DFT results

1. Zn4ZrLa (space group P6/mmm): r2SCAN absorption of a small sphere in water (400 to 700 nm) 18 μm²/μm³, absorption of a small sphere in water (700 to 1350 nm) 6.8 μm²/μm³
2. ZnTaTi2C (space group P4/mmm): r2SCAN absorption of a small sphere in water (400 to 700 nm) 11 μm²/μm³, absorption of a small sphere in water (700 to 1350 nm) 4.1 μm²/μm³
3. Au5Pd6Ge (space group Immm): r2SCAN absorption of a small sphere in water (400 to 700 nm) 21 μm²/μm³, absorption of a small sphere in water (700 to 1350 nm) 4.5 μm²/μm³
4. Pt3Sc2Y (space group P4/mmm): r2SCAN absorption of a small sphere in water (400 to 700 nm) 31 μm²/μm³, absorption of a small sphere in water (700 to 1350 nm) 5.8 μm²/μm³